Computed values

| formula | space group | system | method | remark | result | lab value |
|---|---|---|---|---|---|---|
| V3Cu2 | Fmmm, No. 69 | - | r2SCAN | - | ρ_calc 7.41 g/cc; cohesive energy per atom 4.34 eV per atom; density of states at the Fermi energy 0.789 per eV per atom | - |
| ZnP4 | P21/c, No. 14 | - | r2SCAN | the crystal is unstable | ΔE for loss of Zn as a solid 0.74 eV per Zn atom | - |
| Sr2LaMnGeF5 | P63mc, No. 186 | - | r²SCAN+U | - | modulus of rigidity (G) 35 GPa; elastic modulus (E) 90 GPa | - |
| Co2PdZn2 | P4/nmm, No. 129 | - | r2SCAN | - | modulus of rigidity (G) 58 GPa; elastic modulus (E) 154 GPa | - |
| Lu3Ni3Bi4 | I-43d, No. 220 | - | r2SCAN | - | E_form -0.52 eV per atom | - |
| Ge3C3Sb2 | P-1, No. 2 | - | r²SCAN+rVV10 | - | average volume per atom 20.8 Å3/atom | - |
| Ba5(BO3)3Cl | C2221 | - | r2SCAN | - | high-frequency dielectric constant ε∞ (r2SCAN) 3.09 | - |
| TaV2C2 | R-3m, No. 166 | - | r2SCAN | - | magnetic moment per atom 0.00 Bohr magnetons per atom | - |
| FeO | C2/c, No. 15 | - | r²SCAN+U | - | magnetic moment per atom 0.00 Bohr magnetons per atom | - |
| Ti2Cr2AlC3 MAX phase | - | - | PBEsol | - | magnetic moment per atom 0.00 Bohr magnetons per atom | - |
| willemite-II Si3N4 (211) | - | - | r2SCAN | may be polar | surface energy γ 3.11 J/m^2 | Si3N4 (phase not stated): mean surface energy = 1.8 J/m² (powder, clean, not oxidised) |
| TiAlAs2 | Pnma, No. 62 | - | r²SCAN+rVV10 | - | magnetic moment per atom 0.00 Bohr magnetons per atom | - |
| TiO(NO2)(NO3) | P-1, No. 2 | - | r²SCAN+U+rVV10 | - | magnetic moment per atom 0.00 Bohr magnetons per atom | - |
| Y2Ge2VN5 | P-421m | no spin | r2SCAN | - | average volume per atom 14.7 Å3/atom | - |
| B2 ScCu | Pm-3m | - | the RPA on formation and cohesion (on r²SCAN's orbitals) | - | RPA formation energy -0.27 eV per atom; atomisation energy per atom within the random phase approximation (RPA) 3.87 eV per atom | - |
| MgInSiN3 | Pna21, No. 33 | - | r2SCAN | - | E_form -0.92 eV per atom | - |
| Li2Cu5AsCl | P4/nmm, No. 129 | - | r2SCAN | - | magnetic moment per atom 0.00 Bohr magnetons per atom | - |
| Mn2Nb9S6 | P-62m | - | r²SCAN+rVV10 | - | magnetic moment per atom 0.00 Bohr magnetons per atom | - |
| ZnAl2Se4 | I4122 | - | r2SCAN | - | K0 21 GPa | ZnAl2Se4 (defect chalcopyrite, I-4): bulk modulus = 43.7 GPa (second-order Birch-Murnaghan fit, high-pressure X-ray diffraction) |
| HfNbMn4 (10-12) | P63mc, No. 186 | - | PBEsol | - | surface energy γ 3.21 J/m^2 | - |
| Li2Cr2[BO2(OH)]3(BO3) | P1, No. 1 | - | r²SCAN+U | - | K0 84 GPa | - |
| Fe7Al (20-3) | C2/m, No. 12 | - | r2SCAN | - | vacuum work function 3.76 eV | - |
| Hf3B | Cmcm | - | r2SCAN | - | ρ_calc 12.69 g/cc; decomposition energy (negative if stable) 117 meV atom⁻¹; cohesive energy per atom 6.60 eV per atom; density of states at the Fermi energy 0.76 per eV per atom | - |
| Cs3Au3Bi2 | C2/m, No. 12 | - | r2SCAN | - | magnetic moment per atom 0.00 Bohr magnetons per atom | - |
| MgVCrCuZnSn | Cmcm, No. 63 | - | r2SCAN | - | magnetic moment per atom 0.00 Bohr magnetons per atom | - |
| B2TeS2 | P1, No. 1 | - | r²SCAN+rVV10 | - | calculated band gap Eg 0.75 eV | - |
| ScSn2Bi3 | R-3m, No. 166 | - | r²SCAN+rVV10 | - | magnetic moment per atom 0.00 Bohr magnetons per atom | - |
| Ge3S5 | C2/m, No. 12 | - | r²SCAN+rVV10 | - | average volume per atom 24.0 Å3/atom | - |
| Nb2Mn (105) | I4/mmm, No. 139 | ISPIN = 1 | r2SCAN | - | surface energy γ 2.69 J/m^2 | - |
| Mg10Mn2V3O15 | Cm, No. 8 | - | r²SCAN+U | - | E_form -2.71 eV per atom | - |
| La4Mn8GeSi3C4 | Pmm2, No. 25 | - | r2SCAN | - | ρ_calc 6.07 g/cc; cohesive energy per atom 4.90 eV per atom; density of states at the Fermi energy 0.258 per eV per atom | - |
| TiMnAuP | Amm2, No. 38 | - | r²SCAN+rVV10 | - | ρ_calc 8.64 g/cc; decomposition energy (negative if stable) 275 meV atom⁻¹; cohesive energy per atom 4.51 eV per atom; density of states at the Fermi energy 0.41 per eV per atom | - |